First-principles data

At the HSE06 level, a near-interfacial P atom occupying one Si site in a stack of SiO2 on the polar planes of 4H-SiC (2.3 Å into the amorphous SiO2 from interface 2, the C face, (000-1), of 4H-SiC against SiO2, at a site bonded to 1 C + 3 O) (remark: one site in one model; a metastable level; this method missed its lab check) shows a trap energy ET − EV for the 0/-1 transition, with EV of 4H-SiC of 2.23 eV, an E_CBM − ε(0/-1) in 4H-SiC of 0.90 eV, a 0/-1 trap level above the valence band edge of amorphous SiO2 of 4.49 eV and an EC − Et (0/-1, a-SiO2) of 2.98 eV.